We ran DD-r²SCAN on diffusion of the S_Si-V_Si complex in 4H-silicon carbide (path: the lowest for long-range travel within one plane, charge +1) (remark: a rival form or path lies close; the supercell may bias an open shell's anisotropy; not checked against measurements) and found that its strain derivative of the migration barrier for biaxial strain in the (001) plane (tensile positive) is -269 meV/%, its lowest (signed) strain coefficient of the migration energy among orientations, under uniaxial tension along [100] is -198 meV/% and its maximum strain derivative of the migration barrier over orientations, uniaxial stress along [100] (tensile strain positive) is 75 meV/%.
We ran optB88-vdW//rev-vdW-DF2 on Al(CH3)3 adsorbed on Al-terminated RuAl(100) precovered with 2.5 Me-amd per nm² (1.61 nm² cell, Me-amd: N,N'-dimethylacetamidinate) (remark: the same calculation in rev-vdW-DF2 missed its lab check on clean surfaces; the clean surface's cell may differ in width) and found that its change in E_ads with respect to the pristine surface (positive = less strongly bound) is 0.39 eV.
We ran PBEsol on the 8-formula-unit perovskite SrZrO₃ cell containing 1 Mg in place of Zr and 1 vacant O site (zero-stress geometry in P1, lowest-energy atomic arrangement found, axes chosen so that apc ≤ bpc ≤ cpc) (remark: not checked against measurements; the cell is polar, so this may be a frozen ferroelectric's response; includes local shifts around the defects) and found that its ionic polarization P_ion (nominal charges) is 4.6 μC cm⁻².
We ran HSE06 ΔSCF on an added F atom (bonded to 2 In at 2.25 to 2.37 Å with an angle of 102°; 1.9 Å into the amorphous InGaZnO4 from the interface) at an O vacancy with added F (charge +1; 1.9 Å into the amorphous InGaZnO4 from the interface) in a stack of amorphous SiO2 on amorphous InGaZnO4 (model 2) (remark: atoms' shifts narrowly missed their lab check; one small model of the interface) and found that its F 1s core-level binding energy referenced to the a-InGaZnO₄ VBM (calibrated against one experimental line) is 682.56 eV.